{"formula": "cubic perovskite strontium titanate", "xc": "HSE06", "theoretical band-gap energy [eV]": 3.3, "expt.": "band gap = 3.2 eV (bulk)"}
{"formula": "SnSe2", "sg": "P6222", "xc": "HSE06", "theoretical band-gap energy [eV]": 0.9, "expt.": "SnSe2 (phase not stated): band gap = 1.0 eV (indirect, bulk)"}
{"formula": "NaBaZrNbO6", "sg": "F-43m, no. 216", "xc": "r2SCAN", "theoretical band-gap energy [eV]": 2.9}
{"formula": "MgHgS2", "sg": "P-4m2, no. 115", "xc": "GW (G₀W₀@PBE)", "theoretical band-gap energy [eV]": 2.0}